With DFT (PBE), we obtain for the (11$\bar{2}$0) hexagonal Al1 C1 Nb1 Ti1 surface (P6$_{3}$mc, no. 186) (7.7 Å film) a work function Φ of 3.40 eV.

When the (001) surface of Cu (Fm-3m) is measured, the work function is 4.59 eV (fcc, single crystal, (001) face). With DFT (PBE), we obtain for the (001) Cu surface (10.9 Å film) a work function Φ of 4.54 eV.

In the lab, the (111) surface of Au (Fm-3m) shows a work function of 5.3 eV (single crystal, (111) face). Calculations on the (111) surface of Au (Fm-3m) (12.0 Å film) with DFT (PBE) yield a work function Φ of 5.20 eV.

Calculations on a (001) thin film of Ge1 Ni1 (about 12 Å thick) with DFT (PBEsol) yield a work function Φ of 4.45 eV.

Calculations on the (11-20) surface of MoP (P-6m2) (6.5 Å film) with DFT-LDA yield a work function Φ of 4.84 eV.

Calculations on the (010) surface of VW2Si6 (C2/m) (4.5 Å film) with r2SCAN+SOC yield a work function Φ of 4.50 eV.

With DFT (PBE), we obtain for the (110) CsCl-type HfRu surface (6.9 Å film) a work function Φ of 4.39 eV.

Measurements on VO2 (P21/c) find a work function of 4.81 eV. Calculations on the (001) rutile VO$_{2}$ surface (5.7 Å film) with RPBE yield a work function Φ of 4.75 eV.

Calculations on a 2D slab of trigonal S6 Sn1 Ta1 V1 (P312, no. 149) (2 layers) with DFT (r2SCAN) (remark: doubtful: the cells may differ in a second way, such as a distortion that only some of them made, so their differences needn't come from the stated change) yield a work function Φ of 5.71 eV.

With DFT (PBE), we obtain for the (001) orthorhombic Pt1 Ru2 surface (Immm, no. 71) (16.5 Å film) a work function Φ of 4.36 eV.

Calculations on a 2D slab of tetragonal F1 Sb1 Se2 Sr1 (P4/nmm, no. 129) (2 layers) with r2SCAN+D3(BJ) yield a work function Φ of 4.89 eV.

Calculations on the (11$\bar{2}$0) hexagonal Hf1 Zr1 surface (P$\bar{6}$m2, no. 187) (4.8 Å film) with DFT (PBE) yield a work function Φ of 3.29 eV.

Calculations on the (110) orthorhombic Si4 Ti1 Zr1 surface (F222, no. 22) (8.5 Å film) with DFT (PBEsol) yield a work function Φ of 4.04 eV.

With DFT (r2SCAN), we obtain for the (100) surface of Si2CGe (P-4m2) (12.2 Å film) (remark: doubtful) a work function Φ of 4.49 eV.

With DFT (PBEsol), we obtain for the (100) monoclinic Hf1 N6 Ti3 Zr2 surface (C2/m, no. 12) (4.7 Å film) a work function Φ of 3.47 eV.

Calculations on the (001) monoclinic Co1 Ge1 Ir1 Si1 surface (P2$_{1}$, no. 4) (4.7 Å film) with DFT (PBEsol) yield a work function Φ of 4.83 eV.

Calculations on neutral Mg on the I site ($\mathrm{Mg_{I}}$) in a sheet of I2 Mg1 (36-atom cell) with DFT-LDA (remark: doubtful: a missing or small moment may come from starting with too little spin, or none) yield a work function Φ of 3.42 eV.

Calculations on the (010) orthorhombic As2 Cr1 V1 surface (Pmc2$_{1}$, no. 26) (6.2 Å film) with DFT-LDA yield a work function Φ of 3.58 eV.

With DFT-LDA, we obtain for the (100) orthorhombic Ni1 Pt1 Si2 surface (Pmn2$_{1}$, no. 31) (5.3 Å film) a work function Φ of 4.81 eV.

With DFT (PBE), we obtain for the (001) cubic As1 Ba1 Pt1 surface (P2$_{1}$3, no. 198) (6.8 Å film) a work function Φ of 3.32 eV.

Calculations on the (001) monoclinic Cr3 Se4 surface (C2/m, no. 12) (11.2 Å film) with DFT-LDA yield a work function Φ of 4.94 eV.

Calculations on a 2D slab of 2H-LaBr$_{2}$ (P6$_{3}$/mmc, no. 194) (4 layers) with r2SCAN+D3(BJ) yield a work function Φ of 4.11 eV.

With DFT (r2SCAN), we obtain for the (001) tetragonal Al2 Ti1 surface (I4$_{1}$/amd, no. 141) (12.1 Å film) a work function Φ of 4.35 eV.

Calculations on the (001) rock-salt InN surface (4.7 Å film) with DFT-LDA (remark: doubtful) yield a work function Φ of 4.65 eV.

With DFT (PBE), we obtain for the (001) tetragonal Cu2 Sb1 surface (P4/nmm, no. 129) (6.2 Å film) a work function Φ of 4.77 eV.

With DFT (PBEsol), we obtain for the (11$\bar{2}$0) rhombohedral C2 Si1 W1 surface (R3m, no. 160) (7.7 Å film) a work function Φ of 4.70 eV.

Calculations on the (010) orthorhombic N5 Nb1 Ti2 Zr2 surface (Immm, no. 71) (6.6 Å film) with DFT (r2SCAN) yield a work function Φ of 2.39 eV.

With DFT (PBE), we obtain for the (010) orthorhombic Ge2 Rb1 Ru2 surface (Fddd, no. 70) (10.6 Å film) a work function Φ of 3.56 eV.

With DFT (PBE), we obtain for Zn substituting for In in a sheet of InGa3Se4 (1 in 4) (remark: doubtful) a work function Φ of 5.43 eV.

With DFT (PBEsol), we obtain for the (100) orthorhombic N2 Nb1 Ta1 surface (Imm2, no. 44) (4.4 Å film) a work function Φ of 4.05 eV.

With RPBE, we obtain for a (001) thin film of Ag (about 10 Å thick) a work function Φ of 3.99 eV.

Calculations on the (110) tetragonal C1 N1 Nb1 Zr1 surface (P4/mmm, no. 123) (4.5 Å film) with DFT (r2SCAN) yield a work function Φ of 2.67 eV.